Simulation summary

| Formula | Space group | Method | High-frequency dielectric constant | Real part of the refractive index | Birefringence magnitude | Below-bandgap Fresnel reflectance | Electronic polarizability [Å³ per formula unit] |
|---|---|---|---|---|---|---|---|
| PbCo2(HPO3)3 | Cm | HSE06 | 3.19 | 1.79 | 0.044 | 0.080 | 21.0 |
| KLi2(OH)3 | P2_1/m | HSE06 | 2.35 | 1.53 | 0.028 | 0.044 | 6.14 |